Sc5InGaN7 (R3m), Ti substituting for Sc (site 3 of 5), 20% Ti-doped by r2SCAN => lattice constant a 3.149 Å, c 53.89 Å, mean distance between the dopant and its 6 nearest neighbours 2.170 Å, ΔV/V (per-atom volumes) -2.887 %
Sc5ZrRu6 (C2/m), Y substituting for Sc (site 3 of 3), site fraction 1/10 by SOGGA => N(E) within ~0.4 eV of EF 0.863 states/eV per atom
Cu2GeS2Se (Imm2) by PBEsol => volume per atom 19 Å3/atom
Sc2Co3Al, (10-10) thin film, around 9 Å in thickness, indices relative to the ordered structure's axes, outermost Co exchanged for Ir by LDA => net magnetic moment μ 0.0 μ_B/atom